{"compound": "Ag2 Cu2 S4 Ti1", "space_group": "I-42m", "method": "MACE-MPA-0 (machine-learned potential)", "remark": "without LO-TO splitting", "highest-frequency Γ mode without LO–TO splitting [cm^-1]": 381}
{"compound": "Cd4 S1 Se3", "space_group": "Amm2", "method": "r2SCAN", "average distance between Se and its 4 nearest neighbours [Å]": 2.654}